Formula  Space group  Case  Method  Remark  Result
In3Ga3PAs5  P1  -  PBEsol+D3(BJ)  doubtful: it includes the strain energy of another functional's geometry  ΔE_mix vs. Cm Ga6PAs5 and Cm In6PAs5 17.54 meV/atom
orthorhombic BaNb2O6Ti2  Cmmm  -  SOGGA11  -  theoretical ε(lowest unoccupied) − ε(highest occupied) 0.000 eV
Ba3Si2As4  C2/c  Pb substituting for As (next to 2 Si), 1 in 16  hybrid DFT (HSE06)  -  unit-cell parameter a 9.629 angstrom; b lattice parameter 17.68 angstrom; cell length c 7.830 angstrom; average bond length at the dopant site (2 nearest neighbors) 2.689 angstrom; volumetric strain based on volume per atom 1.341 %
hexagonal CuPt2  P63/mmc  (0001) face, t_film = 6.6 Å  DFT (r2SCAN)  doubtful  DOS near E_F (about ±0.2 eV) 1.137 states/eV per atom
monoclinic CsI4RbTl2  P2/m  Pb atom occupying a Tl lattice site (site 1 of 2), 1 out of 8  DFT (PBEsol)  -  substitution energy E_sub 1.49 eV
hexagonal BaGeNi2  P63/mmc  Sn atom occupying a Ge lattice site, 1 out of 8  DFT (r2SCAN)  -  unit-cell parameter a 4.166 angstrom; cell length c 11.10 angstrom; average bond length at the dopant site (6 nearest neighbors) 2.511 angstrom; volumetric strain based on volume per atom 1.746 %
tetragonal C3TiZr2  I4/mmm  neutral H interstitial, 30 atoms/cell  DFT (r2SCAN)  -  greatest distance moved by any host atom 0.153 angstrom
cubic F6K2Ni  Fm-3m  (1 1 1) face, t_film = 14.0 Å  PET-OMAD-S (machine-learned potential)  -  E_surf 0.11 J/m2
Sr2Ca2Mg  I4/mmm  -  DFT (LDA)  -  theoretical band gap E_g 0.00 eV
Ca3PtZn3  P-1  Ag substituting for Pt, 1 in 4  DFT (r2SCAN)  -  substitution energy E_sub 1.75 eV
monoclinic BaGeSi  P2/c  -  PET-OMat-S (machine-learned potential)  -  formation energy per atom -0.41 eV atom⁻¹
KTaO3  Pm-3m  Mo substituting for Ta, 1 in 8  r2SCAN+D3(BJ)  doubtful: it includes the strain energy of another functional's geometry  substitution energy E_sub 4.10 eV
rhombohedral LiPo2Y  R-3m  -  TASK  -  effective mass of electrons 0.43 m_0
monoclinic Al2As4Ba2Mg  C2/m  neutral Al vacancy, vs. pure elements, 36 atoms/cell  r2SCAN+D3(BJ)-ATM  -  energy of formation 2.30 eV
Ba2H3I  P-3m1  (11-20) surface, 8.9 Å film  DFT (LDA)  doubtful: it includes the strain energy of another functional's geometry  E_surf 0.51 J/m2
tetragonal Au2Ti  I4/mmm  Fe atom occupying a Ti lattice site, 1 out of 9  PBEsol+DMFT  -  highest long-lived on-site d-electron moment in the paramagnetic (PM) phase 2.790 μB; highest instantaneous on-site magnetic moment of the d electrons 2.879 μB
Au4BaLa  -  film with its surfaces parallel to the (11-20) planes, approximately 7 Å thick, indexed in the unit cell of the ordered structure  hybrid DFT (HSE06)  -  electron work function 3.34 eV
orthorhombic Se3Sn2Te  Pmn21  2D form, 1-layer-thick film  PET-OMAD-S (machine-learned potential)  doubtful: it includes the strain energy of another functional's geometry  formation energy per atom -0.25 eV atom⁻¹
rhombohedral AlLaPt4Zn2  R-3m  neutral Pt-on-La antisite defect, 32 atoms/cell  HSEsol  -  DOS near E_F (about ±0.4 eV) 0.340 states/eV per atom
Mo4Al3  I4/mmm  Mn substituting for Mo (next to 6 Al and 8 Mo), 1 in 20  r2SCAN+rVV10  -  substitution energy E_sub 0.63 eV
tetragonal LaP2Rh2  I4/mmm  neutral Rh vacancy (5-fold site), 30 atoms/cell  r2SCAN+SOC  -  DOS near E_F (about ±0.4 eV) 0.408 states/eV per atom
Ti5Si  Cmmm  (100) surface, 9.8 Å film  DFT (r2SCAN)  -  E_surf 1.83 J/m2
MoAs2  Cmc21  (010) surface, 11.7 Å film  DFT (r2SCAN)  -  electron work function 4.81 eV
trigonal Br6HgRbSc  P312  (11-20) face, t_film = 10.6 Å  HSEsol  -  theoretical lowest direct band-gap energy E_dir 3.223 eV